Simulation summary

Calculations on the (01-12) surface of Hf3Co8Ga (R3m) with r2SCAN meta-GGA (remark: on the HfGa side of (01−12), with the saddle 0.88 eV below the gas) yield a ΔE‡_diss from H₂O(g) (r²SCAN) of 0.00 eV.

With HSE06 with spin-orbit coupling where it matters, averaged at 300 K, over all directions, we obtain for BaIn₂Sb₄ (Pnma, No. 62) a direction-averaged hole mass from HSE06 of 0.32 mₑ.